First-principles data

compound & case & method & remark & in-plane cation–anion polar displacement magnitude δ$_{∥}$ at the film center [Å] & magnitude of the out-of-plane cation off-centering relative to the anions at the slab center [Å] \\
\hline
unsupported (110) nanosheet comprising 6 cationic layers of t-ZrO$_{2}$ (P42/nmc) & indexed on a 3.6 × 3.6 × 5.2 Å cell, with 1 × (3 O replaced by 2 N) on each face per 26 Å² cell & r2SCAN+rVV10 & not checked against measurements; it may have no barrier to the lower form; only metastable & 0.014 & 0.017 \\
unsupported (010) nanosheet comprising 6 cationic layers of antipolar Pbca-Hf$_{0.5}$Zr$_{0.5}$O$_{2}$ & indexed on a 10.0 × 5.2 × 5.1 Å cell, Hf and Zr in alternate planes, at -3% biaxial strain, bare & r2SCAN+rVV10 & not checked against measurements & 0.020 & 0.007 \\
unsupported (010) nanosheet comprising 4 cationic layers of antipolar Pbca-HfO$_{2}$ & indexed on a 10.0 × 5.2 × 5.0 Å cell, bare & r2SCAN+rVV10 & not checked against measurements; it may have no barrier to the lower form; only metastable & 0.152 & 0.000 \\
cubic GaN (110) slab model (rock salt, Fm-3m, 16 cation layers, no substrate) & bare & r2SCAN+rVV10 & not checked against measurements & 0.038 & 0.000 \\
unsupported (100) slab of rutile TiO$_{2}$ (space group P42/mnm) containing 6 cation layers & 2×2 cell, with 3 HF taken up on each face per 54 Å² cell & r2SCAN+rVV10 & not checked against measurements & 0.021 & 0.000 \\